First-principles data

Task: estimate the DD-PBE0 on HSE06 geometries result for Zn-site Ni (Ni_Zn) in wurtzite ZnO (charge 0, spin 1, about Cs symmetry, nucleus: O with 4 Zn at 1.97 to 1.98 Å, 3.18 Å from the atom with the most spin).
Answer: eQV_zz/h at the ¹⁷O nucleus -0.11 MHz and Voronoi spin population of the atom 0.002 electrons

Q: What does LAK ΔSCF on r2SCAN geometries give for a Zn atom (neighbours O at 1.91, 1.93 and 2.00 Å; H at 1.75 Å; nearest metal Zn at 2.82 Å; 1.75 Å from the defect) at an O vacancy holding one H (charge -1; as H on metal; the missing O was bonded to 1 In and 3 Zn; nearest metals Zn at 1.7 Å, Zn at 1.9 Å, Zn at 2.0 Å, In at 2.4 Å and Zn at 3.6 Å) in In-Ga-Zn oxide (amorphous, 1:1:4 metal atomic ratio) (remark: not checked against measurements; a learned potential made the glass; it may ionize in a larger cell; metals trap two of the electrons, and in HSE06 such forms are almost never as stable as charge +1; includes a lasting rearrangement of the glass; without the cell's charged background, about 0.2 eV higher per unit of positive charge)?
A: The Zn 2p core-level shift (CLS) from the mean Zn binding energy in the pristine film is 0.10 eV.

Q: What does r2SCAN on r2SCAN+rVV10 geometries give for a T-phase (P42/nmc) ZrO2 (110) film with 8 layers of metal ions and vacuum on both sides (reference cell for hkl: 3.6 × 3.6 × 5.2 Å, adsorbate loading per face: 2 H2O per 26 Å²) (remark: the same calculation in r2SCAN+rVV10 missed its lab check; the bare film is only metastable)?
A: The energy of adsorption on the initially bare film, per H2O (negative when energetically favoured) is -1.677 eV.

Q: What does RPBE give for diffusion of the pair of substitutional As and a vacancy on Si sites along the Σ5 (310)[001] symmetric tilt grain boundary in fluorite NiSi2 (remark: not checked against measurements; a lower path may exist)?
A: The activation energy for migration along [001] is 1.52 eV, the activation energy for migration along [1-30] is 1.68 eV, the excess migration barrier over bulk for the easiest direction is 0.23 eV and the migration barrier in the easiest direction minus the bulk's, plus the segregation energy is -0.20 eV.

Task: estimate the RPBE on rescaled r2SCAN geometries result for interstitial B in WC (P-6m2) (under 1 bar each of B2H6 and H2, if no compound forms) (remark: not checked against measurements).
Answer: log₁₀ c_eq (dissolved B atoms per host atom, T = 100 °C) -6.6

Task: estimate the r2SCAN meta-GGA result for an In atom (with a share of the trapped electrons; neighbours O at 2.15, 2.23 and 2.44 Å; H at 1.99 Å; nearest metal In at 2.95 Å; 1.55 Å from the defect) at an O vacancy with one H 2.6 Å away (charge -1; as H on metal; the missing O was bonded to 3 In; the metals nearest to the vacant site are In at 1.6 Å, In at 2.2 Å, In at 2.5 Å, In at 2.8 Å and Ga at 3.0 Å) in amorphous In-Ga-O with In:Ga = 3:1 (remark: such values missed their lab check, which had only other elements; a learned potential made the glass; it may ionize in a larger cell; metals trap two of the electrons, and in HSE06 such forms are almost never as stable as charge +1).
Answer: nuclear quadrupole interaction constant C_Q(¹¹⁵In) -318 MHz and η (EFG) 0.54

Q: What does RPBE//rev-vdW-DF2 give for NH2 on Ru(0001) with 5.9 preadsorbed C2H5 per nm² (surface cell area 1.02 nm²) (remark: the same calculation in rev-vdW-DF2 missed its lab check on clean surfaces)?
A: The formation energy (reference species: NH3(g), H2(g)) is 0.72 eV and the ΔΔE_ads vs. clean surface (positive = weaker binding) is 0.90 eV.

Task: estimate the TASK on r2SCAN geometries result for germanium-doped InAlP2 (P-4m2) containing 6.8×10²⁰ cm⁻³ of substitutional Ge_Al (6.25% of that sublattice) (ordered alloy, periodically repeated neutral dopants, lattice constants fixed at the undoped r2SCAN values, no SOC) (remark: not checked against measurements; one dopant per cell can't show mixed charge states).
Answer: host-band free-carrier count per dopant 0.00

Q: What does r2SCAN meta-GGA give for AlN:Se (P6_3mc, N_Se = 6.7×10²⁰ cm⁻³, substitutional on 1.39% of the N sublattice) (periodic array of neutral dopants, undoped r2SCAN lattice, site symmetry m, no SOC) (remark: not checked against measurements)?
A: The conduction electron group velocity as a fraction of the undoped band's at the filling level for one electron per dopant atom, corrected for folding by the dopant superlattice is 0.92, the unfolded conduction band (CB) weight at the Fermi level for an electron density equal to the dopant density is 82 %, the fraction of conduction-band weight on selenium at the level one electron per dopant would fill to is 1.0 % and the projected weight of the undoped conduction band on the atom to be replaced, at the level one electron per dopant would reach is 0.7 %.

Q: What does HSE06 hybrid DFT give for the Mn-Si pair (Mn_Ga–Si_Ga) in wurtzite GaN (P6_3mc, no. 186) (charge 0, spin 5/2, about Cs symmetry, nucleus: Mn with 4 N at 2.07 to 2.13 Å, part of the defect and with the most spin) (remark: transition-metal guests' couplings missed their lab check; the orbital term is left out, and may be large)?
A: The A_iso(⁵⁵Mn) is -108 MHz and the dipolar part T of the ⁵⁵Mn hyperfine interaction (A∥ = a_iso + 2T) is -1.06 MHz.

Q: What does r2SCAN on HSE06 geometries give for the Li-Ti pair (Li_Ga–Ti_Ga) in monoclinic Ga2O3 (charge +1, spin 1, on the Ga site with 4 O at a mean 1.84 Å and the Ga site with 6 O at a mean 2.00 Å, about C1 symmetry, nucleus: Ga with 4 O at 1.82 to 1.89 Å, 1.89 Å from the atom with the most spin)?
A: The Voronoi spin population of the atom is -0.007 electrons.

Task: estimate the r2SCAN on HSE06 geometries result for the Si-Zr pair (Si_Al–Zr_Al) in wurtzite AlN (P6_3mc, no. 186) (charge 0, spin 1, about C1 symmetry, nucleus: Al with 4 N at 1.84 to 1.90 Å, 3.22 Å from the atom with the most spin) (remark: the isotropic part lacks core polarization).
Answer: ²⁷Al isotropic hyperfine coupling constant 13.4 MHz and ²⁷Al dipolar hyperfine coupling b (A_∥ = a_iso + 2b) 0.81 MHz

Task: estimate the PBEsol on r2SCAN geometries result for dissolved K in NiSi (Pnma) (rich limits set by the pure elements or spontaneous vacancies, ignoring other compounds) (remark: the same calculation in r2SCAN missed its lab check; this route is in doubt).
Answer: equilibrium activation energy for diffusion by the Si vacancy mechanism, relative to its most stable site (Ni-rich limit) 1.18 eV and equilibrium activation energy Q for diffusion via Si vacancies in the Si-rich limit, measured from its lowest-energy site 2.36 eV

Task: estimate the HSE06 on r2SCAN geometries result for the recoil ejection of H from the surface of Si(111), with one H on each top Si atom (kick 25° from the outward normal at a random open azimuth to the H atom, which has 1 H-Si bond to the surface and is outermost, 1.15 nm² cell at 0 K) (remark: the same calculation in r2SCAN missed its lab check on differences between elements' cohesive energies).
Answer: neutral H removal energy at frozen geometry 3.50 eV

Q: What does rev-vdW-DF2 give for the band of the antisymmetric Ru-C stretch of CH bonded to two C and Ru (mixed with the symmetric Ir-C stretch of CH bonded to two C and Ir; skeletal bend at CH bonded to two C and Ru; 2 modes per cell) at the reacting site after the step RuCp2 → Ru(C5H5)* + C5H5* on Ir(111)-(2×2)-O (fcc hollow, 1/4 ML) (cell area 1.0 nm²) (remark: the product may have lower forms)?
A: The mean bond length ⟨r⟩ of the stretching bonds is 2.201 Å.

Task: estimate the harmonic transition-state theory on r2SCAN+rVV10//rev-vdW-DF2 result for the reaction SiHCl3* → SiHCl2* + Cl* on Si-terminated TaSi2(10-12) precovered with 6.5 I per nm² (1.53 nm² cell) (remark: the same calculation in rev-vdW-DF2 missed its lab check on clean surfaces' barriers; the surface itself rearranges; the layer rearranges into a higher form than its reference, and a lower one may exist; an adsorbed state may be short-lived; the search may have missed a lower arrangement of the layer).
Answer: log10 of the reverse rate constant in s⁻¹ at 300 °C, per site at unit coverages -6.4

Q: What does r2SCAN with half a core hole give for an O atom (neighbours Ga at 1.85 Å (which has 4 O), Zn at 1.94 Å (4 O), Zn at 2.09 Å (4 O), Zn at 2.14 Å (2 O); 2.93 Å from the defect) at an O vacancy (charge 0; the missing O was bonded to 1 Ga and 2 Zn; nearest metals Zn at 1.3 Å, Ga at 1.8 Å, Zn at 2.8 Å, Ga at 3.0 Å and Zn at 3.1 Å) in amorphous Ga-Zn-O with Ga:Zn = 2:1 (spectrum broadened by 1 eV, photon energies calibrated using the experimental ZnO peak) (remark: not checked against measurements; a learned potential made the glass; includes a lasting rearrangement of the glass)?
A: The absolute height of the 1st of 2 peaks in the oxygen K-edge absorption spectrum is 1.32 Mb and the σ_peak (O K-edge, 2nd of 2 peaks) is 0.39 Mb.

Task: estimate the DD-PBE0 on HSE06 geometries result for the O-vacancy pair (O_N–V_N) in B1 N1 (F-43m, no. 216) (net charge +1, electron spin 1/2, roughly Cs local symmetry) (remark: this charge is never the stable one).
Answer: spin population summed over all B atoms 0.82 electrons, spin population summed over all N atoms 0.14 electrons and spin population summed over all O atoms 0.03 electrons

Task: estimate the r2SCAN+rVV10 result for the band of the antisymmetric C-H stretch of CH3 bonded to C (4 modes per cell) at the reacting site after the step Ru(dmbd)(CO)3 → Ru(dmbd)(CO)2* + CO* (dmbd = 2,3-dimethylbutadiene) on clean Al(111) (cell area 1.1 nm²) (remark: such values missed their lab check in r2SCAN+rVV10; the product may have lower forms).
Answer: harmonic band position averaged over modes with intensities as weights 3085 cm-1, anharmonic wavenumber estimated from a Morse potential 2956 cm-1 and harmonic wavenumber with deuterium substituted for hydrogen 2283 cm-1

Q: What does r2SCAN meta-GGA give for Mo_Si-V_Si pair in Mo1 Si2 (I4/mmm, no. 139) (remark: this method missed its lab check on diffusion in compounds; uses lower magnetic states in which it wasn't relaxed; may not be converged with the cell's size)?
A: The Q⊥c (formation plus migration), stoichiometric crystal at 300 °C is 6.97 eV.

Q: What does ωB97M-V//ωB97X-D3(BJ) give for the gas-phase dissociation Pt(C2Me2)(CO)2⁻ → Pt(CO)2⁻ + MeC≡CMe (C2Me2: 2-butyne) (remark: not checked against measurements; more diffuse functions might bind the anion more; the ion is at best metastable)?
A: The reaction energy for dissociation at 0 K is 0.39 eV.

Q: What does TASK give for F on N's site near the interface of SiO2 on the polar faces of GaN (3.2 Å into the GaN from interface 1, the Ga face, (0001), of GaN against SiO2) (remark: one site in one model; a metastable level in HSE06; its depth differs with its charge; the same calculation in HSE06 missed its lab check)?
A: The (+2/+1) charge transition level above the VBM of GaN is 2.46 eV and the (+1/0) charge transition level above the VBM of GaN is 1.99 eV.

Q: What does DFT (PBEsol) give for wurtzite Al0.75Sc0.25N with C on 2.08% of the anion sites and O on 2.08% of the anion sites (stress-free, one quasi-random Al36Sc12CN46O cell, uniform polarization reversal through the layered hexagonal structure) (remark: the same calculation in r2SCAN+rVV10 missed its lab check; real films switch at far lower fields)?
A: The ideal coercive field from the steepest point of the switching energy profile, forward is 12.4 MV/cm and the backward intrinsic coercive field (maximum-slope estimate from the switching path) is 12.1 MV/cm.

Task: estimate the ωB97M-V/C-PCM//B3LYP-D4 result for the aqueous cleavage of the Al-O bond of Al(OH)2(H2O)-OSi(OH)3 (a cluster model of a silicate of Al) by H2O2 (keeping its O-O bond) (3 further explicit waters, etchant at 1 mol/L, a path on which the metal first binds the new group) (remark: this method missed its lab check; includes the metal's uptake of water; the metal may hold too few waters; forms with a further bridge, which can be much lower, were left out).
Answer: Gibbs free energy of the third intermediate (bond intact, new non-water ligand on the metal) relative to the separated reactants at 25 °C 19.0 kJ mol⁻¹ and Gibbs free energy change at 25 °C on going from the separated reactants to transition state 4 (breaking of the Al-O bond) 37.5 kJ mol⁻¹